Computed values

With revTPSS, we obtain for HfZrN<sub>2</sub> (P-6m2) an electronic density of states near the Fermi level (within about 0.2 eV) of 0.268 states/eV per atom.
Calculations on RuNi2Al (Fm-3m) (on the lattice of MnNi2Al) with DFT-LDA yield an electronic density of states near the Fermi level (within about 0.2 eV) of 1.441 states/eV per atom, a Fermi velocity averaged over the Fermi surface of 1.433 10⁵ m/s, a spin polarization near E<sub>F</sub> of -34.95 % and a maximum site-projected spin moment of 0.448 μB.
With rev-vdW-DF2, we obtain for CaCu5-type LaCu<sub>5</sub> an electronic density of states near the Fermi level (within about 0.2 eV) of 0.665 states/eV per atom.
Calculations on TaNbC<sub>2</sub> (P-6m2) (on the lattice of TaNbN2) with DFT (PBE) yield an electronic density of states near the Fermi level (within about 0.2 eV) of 0.495 states/eV per atom and a Fermi velocity averaged over the Fermi surface of 4.568 10⁵ m/s.
Calculations on Cu2ZrPd (P4/mmm) with DFT-LDA yield an electronic density of states near the Fermi level (within about 0.2 eV) of 0.777 states/eV per atom and a Fermi velocity averaged over the Fermi surface of 3.632 10⁵ m/s.
Calculations on CdAsTe3 (C2/m) (-3% biaxial strain in the (001) plane) with PBE+D3(BJ) yield an electronic density of states near the Fermi level (within about 0.2 eV) of 0.276 states/eV per atom and a ⟨σ<sub>∥</sub>⟩ (tension positive) of -1.936 GPa.
With r2SCAN meta-GGA, we obtain for WHfO<sub>4</sub> (Cmmm) an electronic density of states near the Fermi level (within about 0.2 eV) of 0.708 states/eV per atom.
With AM05, we obtain for PbSi5 (P3m1) an electronic density of states near the Fermi level (within about 0.2 eV) of 0.173 states/eV per atom.
With WC, we obtain for HfTa2Mo2C5 (C2/m) (+1.5% shear strain between [100] and [010]) an electronic density of states near the Fermi level (within about 0.2 eV) of 0.296 states/eV per atom.
Calculations on Zr<sub>3</sub>Ta<sub>3</sub>Pb<sub>4</sub> (Amm2) with r2SCAN meta-GGA yield an electronic density of states near the Fermi level (within about 0.2 eV) of 0.489 states/eV per atom.
With r2SCAN meta-GGA, we obtain for MgCu2-type CaAl<sub>2</sub> an electronic density of states near the Fermi level (within about 0.2 eV) of 0.408 states/eV per atom.
Calculations on AlTaSe<sub>4</sub> (P-6m2) with r²SCAN+D3(BJ) yield an electronic density of states near the Fermi level (within about 0.2 eV) of 0.973 states/eV per atom.